DFT results

| crystal | space group | system | theory | remark | result |
|---|---|---|---|---|---|
| IrO2 (110)/tetragonal BaTiO3 (100) | - | - | r2SCAN+rVV10 | this method failed a lab check: work of separation | interface separation energy 2.15 J/m² |
| TiNBr/HgI2 vdW heterojunction | - | - | HSE06 with r2SCAN's spin-orbit shift | - | calculated Eg(HgI2) 2.56 eV; calculated Eg(TiNBr) 1.60 eV |
| Mo2N (101)/hexagonal GaN (11-20) | - | - | r2SCAN+rVV10 | - | shortest interatomic distance across the interface 1.92 Å; interface dipole Δ -0.869 eV |
| Tl7CaCd12Te8F17 | Imm2 | - | an estimate of the branch point (r2SCAN+rVV10) | - | EBP − E_VBM 0.04 eV |
| bilayer ScTe3 | - | - | r2SCAN+rVV10 | - | out-of-plane interlayer force constant per unit area 55.9 GPa/nm; shear stiffness per unit area 13.4 GPa/nm; interlayer gap between outermost atomic planes 3.74 Å |
| AuSn4 (010)/CaS (100) | - | - | r2SCAN+rVV10 | this method failed a lab check: work of separation | interface separation energy 0.596 J/m² |
| NH4NaLi2Lu3Be2F17 | R3 | - | an optimally tuned hybrid (PBE-based, with a spin-orbit correction) | - | offset of the lowest direct gap above the band gap, calculated with the optimally tuned hybrid 0.02 eV |
| Sr3Sc2O6 | I4/mmm | - | r2SCAN | - | strain ε of the best symmetry-retaining coincidence lattice with Si(001) 5.1 %; area of the smallest cell lattice-matched to silicon (001) to within 2% 133 Å²; epitaxial strain on Si(001) (best simple symmetry-preserving lattice match) 5.1 %; in-plane strain for the best simple epitaxial match to the silicon (001) substrate 5.1 % |
| ZnSTe (Te fraction 0.6875)/ZnMgSe (Zn fraction 0.9375) heterostructure, pseudomorphic on GaAs(001) | - | - | HSE06 with spin–orbit coupling | - | conduction band offset Ec(Zn0.9375Mg0.0625Se) − Ec(ZnS0.3125Te0.6875) -0.282 eV; valence band offset Ev(ZnS0.3125Te0.6875) − Ev(Zn0.9375Mg0.0625Se) 0.968 eV; calculated Eg(ZnS0.3125Te0.6875) 1.68 eV; calculated Eg(Zn0.9375Mg0.0625Se) 2.37 eV |
| Sc6GaBi | P4/mmm | - | r2SCAN+rVV10 | - | K0 67 GPa |
| Sc2O3 (110) (bixbyite type)/Pt (001) interface | - | - | r2SCAN+rVV10 | this method failed a lab check: a work of adhesion's change between two substrates | work of interfacial separation per unit area 1.50 J/m²; W_adh (upper limit 2 × metal surface energy) 1.50 J/m²; contact angle 113 ° |
| La2O2Se (01-11)/SrTiO3 (100) | - | - | r2SCAN+rVV10 | - | interface separation energy 1.37 J/m²; shortest interatomic distance across the interface 1.97 Å; interface dipole Δ -0.575 eV |
| TiTaC | Imma | partner: MgO(001) | r2SCAN+rVV10 | - | r2SCAN+rVV10 work of adhesion to MgO(001) 2.24 J/m²; adhesion-to-cohesion ratio for contact with MgO(001) at the r²SCAN-rVV10 level 0.44; interfacial energy with MgO(001) (r2SCAN+rVV10) 1.54 J/m² |
| Pnma SrSnO3(010) on I4/mmm Ba3In2O6(001) | - | - | r2SCAN+rVV10 | - | interface separation energy 3.02 J/m²; shortest interatomic distance across the interface 2.02 Å; interface dipole Δ 1.25 eV |
| alpha-DyAl3 | - | - | r2SCAN | - | G 67 GPa; Young's modulus (Y) 157 GPa |
| Mg3Zn2In5N5S5 | Pmc21 | carriers: electrons | HSE06 | - | HSE06 conduction-band effective mass in the light-mass direction 0.16 m0; maximum eigenvalue of the electron effective mass tensor at the HSE06 level 0.51 m0; assured HSE06 electron DOS effective mass 0.23 m0; HSE06 conduction-band complexity factor 1; assured HSE06 conduction-band complexity factor 1; min[E_CB2(k) − E_CB1(k)] for k near the CBM (HSE06) 1.49 eV |